Calculated properties

| crystal | symmetry | case | theory | 5 nm particle formation energy from slabs optimized with a machine learning potential rather than DFT [eV atom⁻¹] |
|---|---|---|---|---|
| Fe2GeO5 | Pnma | - | PBEsol, with faces that a learned potential relaxed and DFT didn't | -1.263 |
| RuIr | P-6m2 | face: (0 0 1) | r2SCAN, with faces that a learned potential relaxed and DFT didn't | 0.347 |
| Fe4Ge2B | I4/mcm | - | r2SCAN, with faces that a learned potential relaxed and DFT didn't | 0.117 |
| Cs2Au3Sb3 | C2 | - | r2SCAN+rVV10, with faces that a learned potential relaxed and DFT didn't | -0.217 |
| Sc2Zr4GeSe12 | C2/m | - | r2SCAN, with faces that a learned potential relaxed and DFT didn't | -1.404 |
| In3Al3SiS8 | P222 | - | PBEsol, with faces that a learned potential relaxed and DFT didn't | -0.715 |
| Rb2Mg7Mo12O32 | R-3m | - | r2SCAN, with faces that a learned potential relaxed and DFT didn't | -2.248 |
| BaMgTaN3 | Cmcm | - | r2SCAN, with faces that a learned potential relaxed and DFT didn't | -1.148 |
| TaSiSb | P4/nmm | - | r2SCAN, with faces that a learned potential relaxed and DFT didn't | -0.076 |
| K2Y4C6Te5 | P-3m1 | - | r2SCAN+rVV10, with faces that a learned potential relaxed and DFT didn't | -0.815 |
| CsFe4Al7O17 | P63/mmc | - | r2SCAN+U, with faces that a learned potential relaxed and DFT didn't | -2.583 |
| KBC7 | Pmmm | - | r2SCAN, with faces that a learned potential relaxed and DFT didn't | 0.038 |
| Ti4V5 | I4/mmm | face: (0 0 1) | PBEsol, with faces that a learned potential relaxed and DFT didn't | 0.416 |
| La6NbO12 | R-3 | - | r2SCAN, with faces that a learned potential relaxed and DFT didn't | -3.379 |
| KW4N6 | P-6m2 | - | r2SCAN, with faces that a learned potential relaxed and DFT didn't | -0.379 |
| KCoO2 | P4/nmm | - | r2SCAN+U, with faces that a learned potential relaxed and DFT didn't | -1.368 |
| Nb2Mo4GaSb | Pmmm | - | r2SCAN, with faces that a learned potential relaxed and DFT didn't | 0.169 |
| K2Pt2Zn3C6 | P-3m1 | - | r2SCAN+rVV10, with faces that a learned potential relaxed and DFT didn't | -0.015 |
| La (lanthanum) | Fm-3m | - | r2SCAN+rVV10, with faces that a learned potential relaxed and DFT didn't | 0.319 |
| Si3N4 (silicon nitride) | C2/m | - | r2SCAN, with faces that a learned potential relaxed and DFT didn't | -0.980 |
| K2Zn13S14 | P-4m2 | - | r2SCAN, with faces that a learned potential relaxed and DFT didn't | -0.913 |
| AlVO4 (aluminum vanadate) | I-43d | - | r2SCAN, with faces that a learned potential relaxed and DFT didn't | -2.689 |
| CsNi20Sn4Te8 | P4/mmm | - | r2SCAN+rVV10, with faces that a learned potential relaxed and DFT didn't | -0.143 |
| Hg3In2O6 | P63/mcm | - | r2SCAN, with faces that a learned potential relaxed and DFT didn't | -0.863 |